Calculated properties

According to GGA-PBEsol, orthorhombic W₂CrOsO₁₂ [Imm2] has an E_f of -1.69 eV atom⁻¹.
At the PBE+U level, Sr3MoCrO7 [I4mm] shows an E_f of -2.78 eV atom⁻¹.
According to GGA-PBEsol, TaCl4 [P4/mcc] has an E_f of -1.32 eV atom⁻¹. Experiment gives TaCl4 (phase not stated) a formation enthalpy of -167.7 kcal/mol (298 K).
At the PET-MAD-S 1.6 (machine-learned potential) level, cubic MoP [Fm3̄m] shows an E_f of 0.01 eV atom⁻¹.
At the PET-OMat-S (machine-learned potential) level, tetragonal Ru₆GeSi [P4/mmm] shows an E_f of 0.13 eV atom⁻¹.
At the PBE+D3(BJ) level, tetragonal TlLiOS [P4/nmm] shows an E_f of -0.68 eV atom⁻¹.
According to r²SCAN, rhombohedral Hf₂Zr₃N₅ [R3̄m] (remark: doubtful: it includes the strain energy of another functional's geometry) has an E_f of -1.99 eV atom⁻¹.
At the SevenNet-0 (machine-learned potential) level, cubic SnSe [F4̄3m] (remark: doubtful: it includes the strain energy of another functional's geometry) shows an E_f of -0.26 eV atom⁻¹. As measured, SnSe (Pnma) has a formation enthalpy of -88.7 kJ/mol (298.15 K).
At the r²SCAN level, rhombohedral AuAgAl [R3m] shows an E_f of -0.13 eV atom⁻¹.
According to rVV10, cubic LaTe₂ [Pa3̄] (remark: doubtful: it includes the strain energy of another functional's geometry) has an E_f of -1.05 eV atom⁻¹.
At the r2SCAN+rVV10 level, 1T-PtSe₂ [P3̄m1] (remark: doubtful: it relaxed to a cell whose proportions differ from the given one's by over 8%) shows an E_f of -0.44 eV atom⁻¹.
At the GGA-PBE level, Ti3W2VN6 [Amm2] shows an E_f of -1.04 eV atom⁻¹.